DFT results

Y2ScInN4 (Pmm2) was studied in HSE06, where its calculated direct band gap equals 1.580 eV.
Within HSE06, Ni8CuAu (C2/m) (remark: doubtful: the cell isn't fully relaxed) is found to have a ΔH_f of -0.05 eV atom⁻¹.
Zirconium on the hafnium site in Ti3HfC3N (R3m) (1 in every 4 substituted) was studied in PET-OMat-S (machine-learned potential), where its energy of substitution equals 0.27 eV.
Ir2Ru3Sc6 (Immm) was studied in HSE06, where its average DOS within approximately ±0.4 eV of the Fermi level equals 0.432 states/eV per atom and its ΔH_mix relative to Sc6Ir5 (Immm) and Sc6Ru5 (Immm) equals 6.041 meV/atom.